compound, symmetry, system, theory, remark, smallest-magnitude principal value of the ¹³⁹La hyperfine tensor [MHz], intermediate-magnitude principal value of the HFC tensor A(¹³⁹La) [MHz], largest-magnitude principal value of the HFC tensor A(¹³⁹La) [MHz]
hexagonal La2O3, P-3m1, "Hf(La)–Hf(La) pair, charge +1, spin 1/2, about C1 symmetry, nucleus: La with 7 O at 2.39 to 2.63 Å, 4.01 Å from the atom with the most spin", HSE06, this charge is never the stable one; the isotropic part lacks core polarization, 19.0, 19.9, 21.0
ordered Hf0.5Zr0.5O2, Pc, "Al(Zr)–La(Hf) pair, polar orthorhombic phase, Hf and Zr in alternate (001) planes, charge -1, spin 1/2, about C1 symmetry, nucleus: La with 8 O at 2.32 to 2.77 Å, part of the defect, 2.49 Å from the atom with the most spin", HSE06, this charge is never the stable one; the isotropic part lacks core polarization, 24.9, 25.3, 80.1
monoclinic HfO2, P21/c, "La(Hf)–Nb(Hf) pair, charge +1, spin 1/2, about C1 symmetry, nucleus: La with 7 O at 2.30 to 2.42 Å, part of the defect, 4.38 Å from the atom with the most spin", HSE06, the isotropic part lacks core polarization, 81.4, 82.1, 197
baddeleyite (ZrO2), -, "La(Zr)–Si(Zr) pair, charge 0, spin 1/2, about C1 symmetry, nucleus: La with 8 O at 2.22 to 2.94 Å, part of the defect, 4.59 Å from the atom with the most spin", HSE06, "a lower, rearranged state exists; the isotropic part lacks core polarization", 11.5, 12.0, 39.2